Relaxed structures from a DFT study of an O vacancy near the interface of orthorhombic Hf0.5Zr0.5O2(100) on amorphous Al2O3

They can include metastable forms and reference structures, such as a clean host or a free molecule. Learned potentials proposed many of the starting structures, and made any amorphous part.

A periodic cell (Al108Hf50O361Zr50, charge +1, net moment 1 μB), relaxed in HSE06:
569
Lattice="11.3553 11.343 0 -11.2586 11.343 0 0 0 24.4208" pbc="T T T"
O -7.688 8.176 0.117
O 3.631 8.172 0.134
O -3.762 8.667 0.099
O 7.546 8.672 0.106
O -6.82 10.776 0.09
O 4.493 10.764 0.093
O -5.049 12.943 0.099
O 6.259 12.941 0.098
O -4.143 15.314 0.062
O 7.165 15.312 0.056
O 1.398 3.401 0.17
O -2.671 6.104 0.174
O 1.435 14.737 0.164
O -6.555 15.837 0.233
O 4.754 15.836 0.228
O -2.621 17.453 0.168
O -1.225 10.072 0.387
O -1.174 21.414 0.389
O -0.161 6.461 0.502
O -9.494 10.996 0.513
O 1.824 10.997 0.511
O -2.29 13.531 0.482
O 9.02 13.53 0.474
O -0.115 17.805 0.509
Zr -4.897 11.117 0.95
Zr 6.414 11.119 0.962
Zr 4.158 6.38 1.071
Zr -9.343 12.986 1.136
Zr 1.961 12.989 1.137
Zr 4.198 17.728 1.054
Zr -2.437 4.251 1.152
Zr -0.201 8.31 1.234
Zr -2.387 15.596 1.152
Zr -0.151 19.657 1.232
Hf 1.079 5.067 1.425
Hf 1.13 16.41 1.417
Hf -3.75 7.213 1.505
Hf -8.058 9.736 1.461
Hf 3.251 9.737 1.475
Hf 9.919 11.966 1.549
Hf -5.717 14.388 1.469
Hf 5.589 14.39 1.464
Hf -3.691 18.562 1.511
Hf -1.39 11.962 1.552
O -7.478 13.175 1.806
O 3.829 13.17 1.801
O -3.151 10.961 1.958
O 8.16 10.963 1.961
O -0.657 4.055 2.077
O 1.539 8.62 2.075
O -0.606 15.394 2.074
O 1.586 19.961 2.076
O -5.38 6.191 2.237
O 5.936 6.199 2.239
O -1.857 7.928 2.416
O -1.803 19.273 2.421
O 0.415 1.151 2.484
O 2.797 5.651 2.525
O -6.221 10.224 2.462
O 5.088 10.226 2.469
O 0.466 12.489 2.488
O 2.846 16.994 2.52
O -3.95 14.764 2.565
O 7.354 14.762 2.562
O -7.453 8.01 2.736
O 3.857 8.01 2.743
O -5.204 12.568 2.708
O 6.103 12.567 2.709
O 1.625 3.409 2.789
O -2.942 5.673 2.797
O 1.676 14.75 2.786
O -2.887 17.018 2.798
O -0.756 10.3 2.872
O -0.705 21.646 2.874
O 0.378 6.43 3.084
O -4.207 8.555 3.096
O 7.105 8.559 3.102
O -8.659 10.958 3.112
O 2.65 10.958 3.118
O 0.43 17.765 3.091
O -1.861 13.127 3.204
O 9.443 13.129 3.201
O -6.376 15.31 3.211
O 4.928 15.301 3.213
Zr -2.513 9.659 3.707
Zr 8.8 9.661 3.714
Zr -6.912 11.981 3.727
Zr 4.396 11.984 3.732
Zr -0.159 2.894 3.78
Zr 2.112 7.436 3.791
Zr -0.11 14.239 3.779
Zr 2.162 18.777 3.789
Zr -4.718 5.133 3.863
Zr -4.663 16.477 3.865
Hf 3.076 4.088 4.116
Hf -1.422 6.372 4.076
Hf -5.977 8.651 4.088
Hf 5.334 8.652 4.092
Hf -10.501 10.898 4.101
Hf 0.802 10.9 4.102
Hf -3.697 13.191 4.079
Hf 7.61 13.192 4.079
Hf 3.123 15.433 4.117
Hf -1.368 17.715 4.081
O -3.57 11.123 4.63
O 7.739 11.125 4.635
O -8.063 13.372 4.631
O 3.242 13.374 4.632
O -1.285 4.346 4.669
O -5.85 6.621 4.71
O 5.462 6.623 4.708
O 0.958 8.869 4.653
O -1.235 15.688 4.668
O 1.007 20.209 4.657
O 0.156 1.284 5.119
O 2.417 5.831 5.118
O -2.085 8.106 5.084
O -6.61 10.393 5.114
O 4.699 10.395 5.118
O 0.204 12.631 5.124
O 2.467 17.175 5.124
O -2.035 19.448 5.09
O -4.316 14.883 5.183
O 6.99 14.883 5.184
O 1.321 3.549 5.409
O -3.204 5.833 5.382
O -7.744 8.126 5.387
O 3.565 8.126 5.382
O -0.921 10.373 5.443
O -5.443 12.643 5.376
O 5.864 12.643 5.379
O 1.37 14.895 5.412
O -3.152 17.176 5.386
O -0.873 21.714 5.449
O -0.168 6.583 5.801
O -4.67 8.867 5.796
O 6.638 8.867 5.803
O -9.204 11.097 5.829
O 2.102 11.1 5.828
O -2.406 13.382 5.822
O 8.902 13.382 5.822
O -6.903 15.649 5.837
O 4.402 15.65 5.841
O -0.12 17.924 5.811
Zr -2.56 4.087 6.414
Zr 4.231 6.367 6.407
Zr -0.299 8.634 6.402
Zr -4.796 10.902 6.389
Zr 6.513 10.903 6.394
Zr -9.305 13.13 6.405
Zr 2.001 13.132 6.407
Zr -2.508 15.429 6.415
Zr 4.276 17.71 6.411
Zr -0.249 19.976 6.409
Hf 0.96 5.146 6.72
Hf -3.546 7.423 6.714
Hf -8.048 9.699 6.745
Hf 3.26 9.701 6.741
Hf -1.279 11.962 6.725
Hf 10.026 11.961 6.727
Hf -5.764 14.219 6.745
Hf 5.543 14.221 6.749
Hf 1.012 16.489 6.73
Hf -3.494 18.766 6.719
O -0.73 3.997 7.31
O -5.231 6.273 7.264
O 6.081 6.273 7.26
O 1.533 8.602 7.299
O -2.994 10.837 7.316
O 8.312 10.837 7.325
O -7.477 13.072 7.307
O 3.83 13.071 7.308
O -0.679 15.341 7.311
O 1.578 19.947 7.314
O 0.453 1.117 7.724
O 2.728 5.674 7.695
O 0.504 12.461 7.73
O 2.778 17.017 7.712
O -1.785 7.957 7.758
O -6.258 10.21 7.792
O 5.05 10.21 7.797
O -3.996 14.761 7.756
O 7.31 14.761 7.76
O -1.733 19.301 7.768
O 1.61 3.392 8.05
O -2.862 5.675 7.992
O -7.413 7.961 8.01
O 3.9 7.959 7.996
O -0.665 10.208 8.034
O -5.117 12.5 8.04
O 6.189 12.501 8.046
O -2.811 17.021 7.999
O -0.619 21.551 8.045
O 1.658 14.74 8.06
O 0.379 6.303 8.443
O -4.139 8.526 8.451
O 7.174 8.526 8.46
O -8.615 10.818 8.499
O 2.693 10.819 8.495
O -1.851 13.123 8.481
O 9.453 13.12 8.485
O -6.353 15.335 8.486
O 4.951 15.331 8.492
O 0.43 17.645 8.457
Zr -0.194 2.86 9.045
Zr -4.681 5.158 9.016
Zr 2.121 7.385 8.996
Zr -6.866 11.921 9.047
Zr 4.436 11.928 9.048
Zr -4.629 16.502 9.014
Zr 2.169 18.728 9.016
Zr -2.462 9.714 9.077
Zr 8.85 9.713 9.088
Zr -0.149 14.21 9.051
Hf -10.477 10.802 9.302
Hf 0.827 10.816 9.295
Hf 3.104 3.993 9.36
Hf -1.422 6.391 9.351
Hf -5.92 8.571 9.409
Hf 5.385 8.578 9.4
Hf -3.649 13.194 9.417
Hf 7.658 13.189 9.426
Hf 3.151 15.346 9.373
Hf -1.374 17.738 9.363
O -5.926 6.536 9.839
O 5.386 6.541 9.831
O 0.937 8.811 9.918
O -8.051 13.306 9.945
O 3.251 13.311 9.949
O 0.981 20.148 9.938
O -1.215 4.37 10.011
O -3.583 11.172 9.981
O 7.721 11.167 9.995
O -1.173 15.716 10.008
O 2.456 5.727 10.219
O 2.499 17.075 10.248
O 0.205 1.184 10.286
O 0.248 12.537 10.298
O -4.221 14.935 10.339
O 7.084 14.931 10.347
O -2.009 8.118 10.413
O -1.966 19.462 10.43
O -6.56 10.33 10.511
O 4.742 10.335 10.514
O -3.235 5.881 10.55
O 3.522 8.064 10.637
O -0.998 10.437 10.628
O -3.188 17.226 10.564
O 1.31 3.469 10.707
O -7.779 8.058 10.674
O 10.306 10.431 10.652
O -5.513 12.686 10.717
O 5.791 12.691 10.725
O 1.361 14.819 10.724
O -4.523 8.896 11.01
O 6.765 8.895 11.027
O -0.186 6.618 11.169
O -9.196 10.916 11.196
O 2.104 10.924 11.186
O -2.364 13.375 11.165
O 8.945 13.363 11.175
O -6.9 15.57 11.231
O 4.414 15.583 11.234
O -0.143 17.963 11.191
Zr -9.392 12.893 11.518
Zr 1.918 12.899 11.532
Zr 4.091 6.276 11.614
Zr -0.256 8.757 11.636
Zr 4.144 17.621 11.648
Zr -2.682 4.158 11.657
Zr -4.791 10.856 11.699
Zr 6.507 10.862 11.706
Zr -2.638 15.503 11.662
Zr -0.208 20.096 11.667
Hf 0.78 5.043 11.864
Hf 0.84 16.398 11.882
Hf -3.436 7.413 11.964
Hf -3.401 18.755 11.975
Hf -7.921 9.537 12.124
Hf 3.38 9.532 12.095
Hf 10.047 11.947 12.196
Hf -1.257 11.958 12.168
Hf -5.947 14.061 12.224
Hf 5.37 14.076 12.23
O -5.409 6.843 12.348
O 5.897 6.813 12.35
O -0.86 4.127 12.668
O 2.33 5.915 12.703
O -2.87 10.685 12.709
O -0.812 15.479 12.66
O 2.38 17.278 12.74
O 1.486 8.541 12.784
O 8.418 10.685 12.751
O -7.856 13.291 12.758
O 3.451 13.336 12.764
O 1.547 19.881 12.8
O 0.38 1.638 12.922
O 0.422 12.993 12.927
O -4.176 14.734 12.96
O 7.149 14.721 12.972
O -2.994 5.707 13.106
O -1.631 8.084 13.125
O -0.205 10.357 13.107
O -2.943 17.06 13.131
O -0.148 21.693 13.13
O -6.106 9.786 13.191
O 5.183 9.791 13.198
O -5.153 12.248 13.214
O 6.132 12.252 13.22
O -1.612 19.436 13.156
O 3.792 7.691 13.344
O -7.497 7.7 13.444
O -3.915 8.259 13.834
O -1.87 1.975 13.922
Al -0.332 2.981 13.949
O 1.368 3.861 13.898
Al -5.679 7.81 13.894
Al 5.581 7.806 13.875
O 7.347 8.236 13.86
O -8.44 10.437 13.913
O 2.847 10.458 13.878
O -1.847 13.338 13.907
Al -0.305 14.332 13.945
O 1.397 15.225 13.928
Al 2.107 7.155 14.011
Al -2.625 9.508 14.073
Al 8.63 9.492 14.107
O -6.847 15.081 14.142
O 4.447 15.16 14.14
Al 2.147 18.512 14.058
Al 1.187 9.913 14.175
Al -8.387 14.208 14.183
Al 2.926 14.26 14.191
Al 1.244 21.258 14.207
Al -3.361 14.085 14.36
Al 7.979 14.08 14.367
O 0.323 6.382 14.478
O 0.32 17.727 14.513
Al -1.127 7.352 14.731
Al -3.622 5.746 14.756
O -5.373 6.085 14.803
O 5.885 6.078 14.82
Al -4.855 11.663 14.841
Al 6.447 11.674 14.844
Al -3.616 17.119 14.757
Al -1.12 18.704 14.773
Al -7.096 9.941 15.018
Al 4.18 9.991 14.981
Al 4.46 5.116 15.183
Al 4.517 16.533 15.202
O 2.772 5.784 15.312
O 1.634 8.421 15.27
O -3.513 10.549 15.269
O 7.724 10.504 15.308
O 1.622 19.772 15.296
O -3.197 4.144 15.428
Al 0.997 4.964 15.385
O -1.248 9.05 15.395
O -3.189 15.506 15.417
Al 0.995 16.314 15.413
O 2.791 17.167 15.366
O -1.273 20.395 15.434
O -6.031 8.523 15.5
O 5.071 8.478 15.45
O -4.261 13.15 15.496
O 7.073 13.144 15.495
O 2.397 13.436 15.547
O -0.474 3.881 15.601
O 0.789 10.972 15.629
O -8.949 13.437 15.558
O -0.473 15.219 15.598
O -2.378 6.608 15.741
O -10.547 10.966 15.655
O -6.238 11.312 15.811
O 5.055 11.335 15.801
O -2.418 18.001 15.806
O -8.071 9.93 16.541
O 3.234 9.982 16.549
Al -9.621 12.238 16.525
Al 1.739 12.229 16.509
Al -0.273 9.963 16.577
Al -1.913 15.303 16.648
Al -0.287 21.322 16.599
Al -1.912 3.996 16.664
Al 2.248 8.64 16.913
O 4.47 4.879 16.955
Al -5.176 8.15 17.003
Al -3.082 10.298 16.962
Al 8.154 10.319 17.01
O 4.488 16.26 16.956
Al 2.233 19.991 16.956
Al 5.266 7.85 17.077
O 1.229 5.269 17.216
Al -3.933 13.312 17.191
Al 7.389 13.367 17.188
O 1.207 16.564 17.234
O -2.222 2.348 17.306
O -3.436 8.628 17.336
O -2.177 13.648 17.263
O -4.645 6.463 17.44
O 9.78 10.945 17.429
Al 2.969 5.666 17.502
O 6.551 6.577 17.47
O 3.45 7.405 17.498
O -1.474 10.886 17.452
Al -6.969 11 17.498
Al 4.364 11.024 17.487
Al 2.959 17.013 17.473
Al -2.732 6.889 17.681
Al -2.731 18.102 17.724
O 0.461 1.382 17.777
O 0.766 9.169 17.778
O -3.939 11.628 17.767
O 7.304 11.685 17.773
O 0.541 12.694 17.753
O 3.104 18.731 17.787
O 0.719 20.498 17.81
O -5.956 9.418 17.934
O 5.413 9.395 17.89
O -8.474 11.98 17.858
O 2.885 12.028 17.865
O -4.801 14.561 17.89
O 6.485 14.588 17.885
Al -5.288 16.195 17.916
Al 5.976 16.22 17.917
O -2.263 5.099 17.996
O -2.37 16.356 17.997
Al -1.13 12.536 18.179
O -0.936 7.176 18.282
Al 10.148 12.552 18.252
O -0.963 18.434 18.282
Al 0.259 5.886 18.573
Al 0.282 17.177 18.619
O -6.197 11.657 18.997
O 5.091 11.502 19.085
Al -9.607 12.447 19.182
Al 1.704 12.414 19.177
O 3.176 5.406 19.324
O 1.382 7.077 19.291
Al 0.1 8.367 19.295
O 3.133 16.683 19.3
Al 0.071 19.67 19.307
Al -4.378 11.44 19.474
Al 6.996 11.463 19.499
O 1.242 18.342 19.509
Al -6.317 9.21 19.616
Al 5.05 9.333 19.603
O 1.7 2.878 19.738
O -3.308 6.816 19.721
O -5.365 16.298 19.677
O 5.894 16.289 19.684
O -3.262 18.158 19.692
O -1.098 2.177 19.783
O -0.392 4.796 19.789
O -8.094 9.2 19.841
O 3.254 9.198 19.828
O -1.074 13.402 19.766
O 1.715 14.168 19.752
O -0.428 16.034 19.752
Al 3.095 18.586 19.766
Al 3.128 7.275 19.939
O -6.321 7.473 19.87
O 5.024 7.542 19.851
Al -2.235 5.159 19.956
O 0.541 11.135 19.979
O -10.769 11.208 19.996
O 8.872 11.564 19.983
Al -2.216 16.456 19.984
O -2.526 11.483 20.075
O -1.441 20.259 20.125
O -1.425 8.899 20.156
Al 3.094 15.215 20.242
O -3.185 3.734 20.31
Al 3.074 3.908 20.253
Al -4.99 6.465 20.346
Al 6.322 6.488 20.338
O -6.799 14.197 20.336
O 4.494 14.16 20.32
O -3.13 15.02 20.335
Al 0.112 3.242 20.418
O -4.917 10.016 20.366
O 6.504 10.021 20.383
Al -6.806 12.434 20.447
O -4.467 12.973 20.362
O 6.868 12.991 20.358
Al 0.115 14.505 20.406
O -8.489 11.901 20.512
O 2.803 11.875 20.521
Al 4.481 12.409 20.468
Al -4.975 14.727 20.495
Al 6.323 14.735 20.483
Al -2.675 13.284 20.648
Al 8.664 13.365 20.636
Al -9.249 10.25 20.748
Al -1.072 10.599 20.666
Al 10.269 10.596 20.669
Al 2.068 10.223 20.753
O 0.896 8.861 20.961
O 0.854 20.3 20.97
Al -2.384 7.704 21.149
Al -2.33 19.049 21.157
O -1.966 6.001 21.568
O -1.94 17.337 21.56
O 3.079 7.165 21.834
O 3.076 18.521 21.809
O 2.52 4.312 21.941
O 2.555 15.631 21.934
O -3.554 8.716 22.032
O -6.258 11.648 21.97
O 5.05 11.627 21.974
O 0.228 2.78 22.123
O -4.874 6.259 22.081
O 7.757 8.696 22.05
Al -4.992 10.301 22.118
Al 6.334 10.299 22.132
O 0.252 14.091 22.119
O -4.839 17.608 22.07
O -5.016 14.871 22.3
O 6.286 14.865 22.293
O 0.487 6.373 22.43
Al 0.265 8.13 22.421
O -8.52 10.097 22.415
O 2.797 10.085 22.419
O -0.976 10.545 22.413
O 10.282 10.567 22.419
O -2.523 13.395 22.412
O 8.792 13.422 22.401
O 0.521 17.692 22.441
Al 0.339 19.452 22.414
O -6.005 8.889 22.564
O 5.313 8.89 22.561
Al 2.18 17.239 22.649
Al 2.131 5.905 22.677
Al -7.709 8.554 22.81
Al 3.619 8.565 22.845
Al 1.8 2.987 22.924
O -1.439 7.984 22.912
Al 1.829 14.318 22.915
O -1.376 19.325 22.886
Al -4.704 7.781 23.114
Al 6.609 7.775 23.122
Al -7.62 11.485 23.108
Al 3.685 11.479 23.123
Al -1.241 6.005 23.304
Al -1.19 17.344 23.301
Al -1.115 2.478 23.42
Al -2.464 9.573 23.421
Al 8.852 9.58 23.417
O -3.882 10.862 23.403
O 7.436 10.867 23.407
O -8.524 12.949 23.393
O 2.777 12.944 23.385
Al -3.952 13.844 23.417
Al -1.078 13.812 23.427
Al 7.357 13.844 23.412
Al -5.198 16.33 23.418
Al 6.11 16.329 23.413
O -1.262 4.23 23.784
O 0.822 8.94 23.843
Al 0.249 10.678 23.836
O -1.222 15.568 23.778
O 0.864 20.283 23.837
Al 0.291 22.021 23.827
O -0.171 1.098 24.23
O -0.126 12.437 24.24
O -5.38 6.685 24.336
O 5.928 6.679 24.333
O 2.432 5.836 24.39
O 2.478 17.169 24.375
